Formula & Symmetry & Case & Functional & Remark & Result \\
\hline
Pb1 S1 Se1 Sn1 & Pmm2 & - & rVV10 & - & ΔEf -0.55 eV per atom \\
Si3Ge4 & C2/m & - & GFN1-xTB (tight binding) & doubtful & effective mass of electrons 0.33 m_0 \\
ordered CaS0.25Se0.75 & Cmmm & - & r²SCAN & - & ΔEf -2.35 eV per atom \\
TiS2 & - & sheet, +1% biaxial strain in its plane & r²SCAN & - & elastic strain energy 1.736 meV per atom; mean in-plane 2D stress (positive = tensile) 1.005 N/m \\